{"formula": "Zn4Ag3Rh", "sg": "P4/mmm, No. 123", "case": "neutral Zn-on-Rh antisite, 32-atom simulation cell", "xc": "r²SCAN", "mean outward relaxation of the nearest neighbours around the defect [angstrom]": 0.072, "largest host-atom relaxation distance [angstrom]": 0.184}
{"formula": "GaAuZr4", "sg": "P4/mcc, No. 124", "case": "neutral vacant Ga site, 24-atom simulation cell", "xc": "r²SCAN", "mean outward relaxation of the nearest neighbours around the defect [angstrom]": 0.008, "largest host-atom relaxation distance [angstrom]": 0.061}